Calculations on Ca3PCl3 (space group Pm-3m) with PBE yield a harmonic average of the effective mass of holes over crystal directions of 0.455 m_0.

Calculations on Cs2RbTaO8 (space group I-42m) (+1% biaxial strain in the (001) plane) with LDA (remark: doubtful) yield a harmonic average of the effective mass of holes over crystal directions of 5.772 m_0.

With PBE+D3(BJ), we obtain for TaVO5 (space group P2_1/m) (+1.2% biaxial strain in the (001) plane) (remark: doubtful) a harmonic average of the effective mass of holes over crystal directions of 2.384 m_0.

With LDA, we obtain for Cu2ScGaO4 (space group P-3m1) (remark: doubtful) a harmonic average of the effective mass of holes over crystal directions of 1.428 m_0.

With PBEsol, we obtain for Ga4InN5 (space group R-3m) (-0.5% biaxial strain in the (0001) plane) (remark: doubtful: the k-points may have missed a band edge, or a crossing of bands) a harmonic average of the effective mass of holes over crystal directions of 0.646 m_0.

Calculations on KLi6BiO6 (space group R-3m) (+0.5% uniaxial strain along [1-100]) with GLLB-SC (remark: doubtful) yield a harmonic average of the effective mass of holes over crystal directions of 1.750 m_0.

Calculations on La2AlGaO6 (space group R-3) (at 10 GPa) with PBE (remark: doubtful) yield a harmonic average of the effective mass of holes over crystal directions of 1.278 m_0.

With PBE, we obtain for Li2BiNbO6 (space group R3) a harmonic average of the effective mass of holes over crystal directions of 2.129 m_0.

Calculations on RbAu3Se2 (space group P-3m1) (+1.2% biaxial strain in the (0001) plane) with GLLB-SC yield a harmonic average of the effective mass of holes over crystal directions of 0.522 m_0.

Calculations on Na2Cu2WO6 (space group C2/m) with PBEsol (remark: doubtful) yield a harmonic average of the effective mass of holes over crystal directions of 4.297 m_0.

With LDA, we obtain for MgZn2O3 (space group Cmc2_1) (-3% biaxial strain in the (001) plane) a harmonic average of the effective mass of holes over crystal directions of 0.780 m_0.

With PBEsol, we obtain for Ga2Al2B3As7 (space group I-4m2) a harmonic average of the effective mass of holes over crystal directions of 0.188 m_0, a Voigt–Reuss–Hill shear modulus of 58.03 GPa, a Hill-averaged Young's modulus of 143.8 GPa, a stiffness matrix element C11 of 177.1 GPa and a stiffness matrix element C12 of 29.30 GPa.

Calculations on LaScSi2O7 (space group C2) with PBE (remark: doubtful) yield a harmonic average of the effective mass of holes over crystal directions of 2.027 m_0.

Calculations on Ba2PbTiO6 (space group Pmm2) (-3.6% uniaxial strain along [100], other dimensions held) with revTPSS (remark: doubtful) yield a harmonic average of the effective mass of holes over crystal directions of 2.069 m_0.

With PBEsol, we obtain for Hf2SnGeO8 (space group Cmmm) (+0.5% biaxial strain in the (001) plane) a harmonic average of the effective mass of holes over crystal directions of 1.741 m_0, an energy difference ΔE with respect to the unstrained lattice of 0.532 meV atom⁻¹ and a mean in-plane stress (negative in compression) of 1.814 GPa.

With LDA, we obtain for AgTaO3 (space group R-3c) (+0.75% uniaxial strain along [0001]) a harmonic average of the effective mass of holes over crystal directions of 1.629 m_0, an energy difference ΔE with respect to the unstrained lattice of 0.324 meV atom⁻¹ and a stress along the uniaxial loading direction (positive for tension) of 1.221 GPa.

With PBE+D3(BJ), we obtain for CaCdBr4 (space group P2/m) a harmonic average of the effective mass of holes over crystal directions of 1.020 m_0, a Voigt–Reuss–Hill shear modulus of 8.43 GPa, a Hill-averaged Young's modulus of 21.65 GPa and a Hill-averaged Poisson ratio of 0.284.

With PBEsol+D3, we obtain for Ga3AlO6 (space group Cm) (+1.6% uniaxial strain along [010], other dimensions held) (remark: doubtful) a harmonic average of the effective mass of holes over crystal directions of 3.785 m_0.

Calculations on Sn9Ge3O16 (space group C222) with r2SCAN yield a harmonic average of the effective mass of holes over crystal directions of 1.295 m_0.

With PBE, we obtain for normal spinel MgGa2O4 (+2% biaxial strain in the (001) plane) (remark: doubtful) a harmonic average of the effective mass of holes over crystal directions of 1.473 m_0.

With PBE, we obtain for Sr2HfTiO6 (space group I4/m) (+3.6% biaxial strain in the (001) plane, other dimensions held) (remark: doubtful) a harmonic average of the effective mass of holes over crystal directions of 1.669 m_0.

Calculations on HgZn3Se2Te2 (space group Pmm2) (+0.5% uniaxial strain along [100]) with WC (remark: doubtful: the gap is so narrow that the bands may be inverted) yield a harmonic average of the effective mass of holes over crystal directions of 0.088 m_0.

Calculations on In2Ga4P5As (space group Cm) with PBEsol yield a harmonic average of the effective mass of holes over crystal directions of 0.195 m_0.

With RPBE+D3, we obtain for MgZnSe2 (space group P3m1) a harmonic average of the effective mass of holes over crystal directions of 0.376 m_0.